{"compound": "holmium aluminate (HoAlO3)", "space_group": "Pnma, No. 62", "method": "G₀W₀@r2SCAN", "remark": "4f levels left out", "excess of the least direct gap over the band gap by G0W0 from r2SCAN [eV]": 0.04}